Computed values

Calculations on TiO(NO3)2 (P21/m) with r²SCAN+rVV10 yield a formation energy from the elements of -1.2 eV atom⁻¹.
With r2SCAN, we obtain for Tm3Rh8Sb4 (Fm-3m) a V/N of 18 Å³/atom.